Within HISS, monoclinic Sr<sub>2</sub>PbSiCl<sub>2</sub> (space group C2/c) (remark: doubtful: the cell and its end members may not have kept one structure) is found to have a formation energy referenced to the Immm phases of Sr<sub>3</sub>SiCl<sub>2</sub> and Pb<sub>3</sub>SiCl<sub>2</sub> of -187.0 meV/atom.